Relaxed structures from a DFT study of atomic Cl adsorbed on Rh(211) precovered with 3.7 P per nm²

They can include metastable forms and reference structures, such as a clean host or a free molecule. Learned potentials proposed many of the starting structures, and made any amorphous part.

A slab (ClP4Rh72), relaxed in rev-vdW-DF2 with the first 36 atoms held:
77
Lattice="10.4379 0 0 -2.0876 10.227 0 0 0 22.5" pbc="T T F"
Rh 9.394 0.852 6
Rh 7.307 2.557 6
Rh 5.219 4.261 6
Rh 3.131 5.966 6
Rh 1.044 7.67 6
Rh -1.044 9.375 6
Rh 3.479 0 6.778
Rh 1.392 1.704 6.778
Rh -0.696 3.409 6.778
Rh 7.654 5.114 6.778
Rh 5.567 6.818 6.778
Rh 3.479 8.523 6.778
Rh 5.915 0.852 7.556
Rh 3.827 2.557 7.556
Rh 1.74 4.261 7.556
Rh -0.348 5.966 7.556
Rh 8.002 7.67 7.556
Rh 5.915 9.375 7.556
Rh 0 0 8.334
Rh 8.35 1.704 8.334
Rh 6.263 3.409 8.334
Rh 4.175 5.114 8.334
Rh 2.088 6.818 8.334
Rh 0 8.523 8.334
Rh 2.436 0.852 9.112
Rh 0.348 2.557 9.112
Rh 8.698 4.261 9.112
Rh 6.611 5.966 9.112
Rh 4.523 7.67 9.112
Rh 2.436 9.375 9.112
Rh 6.959 0 9.89
Rh 4.871 1.704 9.89
Rh 2.783 3.409 9.89
Rh 0.696 5.114 9.89
Rh -1.392 6.818 9.89
Rh 6.959 8.523 9.89
Rh 9.381 0.833 10.605
Rh 7.298 2.541 10.635
Rh 5.202 4.247 10.604
Rh 3.121 5.955 10.636
Rh 1.03 7.649 10.598
Rh -1.056 9.362 10.631
Rh 1.38 1.685 11.422
Rh 9.73 3.394 11.418
Rh 7.638 5.091 11.42
Rh 5.545 6.808 11.444
Rh 3.473 8.504 11.438
Rh 1.372 10.206 11.421
Rh 5.893 0.845 12.199
Rh 3.827 2.549 12.211
Rh 1.753 4.243 12.208
Rh -0.353 5.957 12.197
Rh 7.988 7.661 12.17
Rh 5.914 9.38 12.197
Rh 10.421 0.035 13.001
Rh 8.395 1.692 12.989
Rh 6.25 3.44 12.98
Rh 4.221 5.109 13.002
Rh 2.07 6.864 12.99
Rh 0.033 8.515 12.981
Rh 0.366 2.596 13.732
Rh 6.666 5.98 13.732
Rh 2.443 9.418 13.728
Rh 2.387 0.797 13.8
Rh 8.659 4.212 13.83
Rh 4.448 7.574 13.998
Rh 6.969 0.065 14.536
Rh 4.899 1.728 14.522
Rh 2.772 3.43 14.531
Rh 0.683 5.135 14.468
Rh -1.359 6.815 14.465
Rh 7.026 8.525 14.535
P 7.208 2.437 14.84
P 2.945 5.787 14.827
P -1.145 9.191 14.857
P 5.243 8.55 15.891
Cl 3.595 2.266 16.422

A slab (ClP4Rh72), relaxed in rev-vdW-DF2 with the first 36 atoms held:
77
Lattice="10.4379 0 0 -2.0876 10.227 0 0 0 22.5" pbc="T T F"
Rh 9.394 0.852 6
Rh 7.307 2.557 6
Rh 5.219 4.261 6
Rh 3.131 5.966 6
Rh 1.044 7.67 6
Rh -1.044 9.375 6
Rh 3.479 0 6.778
Rh 1.392 1.704 6.778
Rh -0.696 3.409 6.778
Rh 7.654 5.114 6.778
Rh 5.567 6.818 6.778
Rh 3.479 8.523 6.778
Rh 5.915 0.852 7.556
Rh 3.827 2.557 7.556
Rh 1.74 4.261 7.556
Rh -0.348 5.966 7.556
Rh 8.002 7.67 7.556
Rh 5.915 9.375 7.556
Rh 0 0 8.334
Rh 8.35 1.704 8.334
Rh 6.263 3.409 8.334
Rh 4.175 5.114 8.334
Rh 2.088 6.818 8.334
Rh 0 8.523 8.334
Rh 2.436 0.852 9.112
Rh 0.348 2.557 9.112
Rh 8.698 4.261 9.112
Rh 6.611 5.966 9.112
Rh 4.523 7.67 9.112
Rh 2.436 9.375 9.112
Rh 6.959 0 9.89
Rh 4.871 1.704 9.89
Rh 2.783 3.409 9.89
Rh 0.696 5.114 9.89
Rh -1.392 6.818 9.89
Rh 6.959 8.523 9.89
Rh 9.381 0.836 10.608
Rh 7.298 2.543 10.632
Rh 5.201 4.243 10.603
Rh 3.127 5.96 10.637
Rh 1.03 7.649 10.603
Rh -1.056 9.364 10.632
Rh 1.369 1.69 11.434
Rh 9.732 3.384 11.434
Rh 7.64 5.09 11.415
Rh 5.55 6.809 11.44
Rh 3.474 8.504 11.44
Rh 1.371 10.208 11.415
Rh 5.907 0.84 12.17
Rh 3.817 2.557 12.217
Rh 1.74 4.261 12.17
Rh -0.346 5.955 12.217
Rh 7.992 7.66 12.17
Rh 5.918 9.378 12.199
Rh 10.422 0.031 12.997
Rh 8.384 1.695 12.997
Rh 6.248 3.446 12.98
Rh 4.219 5.104 13.003
Rh 2.069 6.859 13.003
Rh 0.04 8.515 12.98
Rh 6.664 5.986 13.732
Rh 2.445 9.431 13.732
Rh 2.415 0.791 13.805
Rh 0.357 2.568 13.76
Rh 8.643 4.229 13.805
Rh 4.454 7.585 13.989
Rh 6.952 0.071 14.537
Rh 4.877 1.736 14.469
Rh 2.803 3.418 14.509
Rh 0.701 5.135 14.509
Rh -1.362 6.83 14.469
Rh 7.029 8.53 14.537
P 2.996 5.801 14.835
P 7.16 2.436 14.854
P -1.133 9.207 14.854
P 5.248 8.559 15.89
Cl 0.87 3.195 16.086
